A substitutionally disordered alloy of Zr0.75Sc0.25B12 (#225) was studied in DFT (r2SCAN), where its formation energy equals -0.23 eV/atom.

A substitutionally disordered alloy of Nb0.767V0.233B (#63) was studied in DFT (r2SCAN), where its formation energy equals -0.82 eV/atom.

A substitutionally disordered alloy of Zn0.75Cd0.25S (#186) was studied in r²SCAN+rVV10, where its formation energy equals -0.91 eV/atom.

the cobalt tantalum selenide CoTa2Se6 (#2) was studied in r²SCAN+rVV10, where its formation energy equals -0.70 eV/atom.

A random alloy of As2S2.25O0.75 (P21/c) was studied in r²SCAN+rVV10 (remark: The cell didn't keep the structure that is given, since its atoms lie 0.36 Å (rms) from their sites, so its values are those of a distorted form), where its formation energy equals -0.39 eV/atom.

Within r²SCAN+rVV10, Y3SeBr4Cl3 (P3m1) is found to have a formation energy of -2.31 eV/atom.

Within r²SCAN+rVV10, a substitutionally disordered alloy of Pb0.242Cd0.758Te (#8) (remark: The cell didn't keep the structure that is given, since its atoms moved up to 1.9 Å from their sites and it was strained by 10%, so its values are those of a distorted form) is found to have a formation energy of -0.44 eV/atom.

Within DFT (r2SCAN), a substitutionally disordered alloy of Ge0.373Si0.627 (#227) is found to have a formation energy of 0.01 eV/atom.

Within DFT (r2SCAN), the gold chromium sulfide AuCrS2 (#166) is found to have a formation energy of -0.76 eV/atom.

Within DFT (r2SCAN), intermetallic NbCoRuRh (#47) is found to have a formation energy of -0.26 eV/atom.

CaBiCr2O8 (I-4m2) was studied in DFT (r2SCAN), where its formation energy equals -2.09 eV/atom.

the cesium lithium aluminum phosphide Cs2LiAlP2 (#72) was studied in r²SCAN+rVV10, where its formation energy equals -0.79 eV/atom.